CdBaPF (P4/nmm), (100) face, 13.1 Å film by PBEsol (remark: doubtful: it includes the strain energy of another functional's geometry) → surface energy 0.7 J/m2
CsFe2As2 (I4/mmm), (101) surface, 3.6 Å film by MACE-MPA-0 (machine-learned potential) → surface energy 0.7 J/m2
MgSiSb2 (Pna21), (010) face, 4.5 Å film by PBE+D3(BJ) → surface energy 0.6 J/m2
beta-Lu2Si2O7, (110) face, 5.3 Å film by BLYP (remark: doubtful: it includes the strain energy of another functional's geometry) → surface energy 1.1 J/m2